First-principles data

Compound  Case  Method  Remark  Isotropic ²⁷Al hyperfine coupling a [MHz]  Axial ²⁷Al hyperfine coupling b (A∥ = a + 2b) [MHz]
w-aluminum nitride  point defect Ti_Al, charge 0, spin 1/2, about Cs symmetry, nucleus: Al with 4 N at 1.87 to 1.90 Å, 3.13 Å from the atom with the most spin, mean of 2 alike  r²SCAN on HSE06 geometries  the isotropic part lacks core polarization  12.3  1.01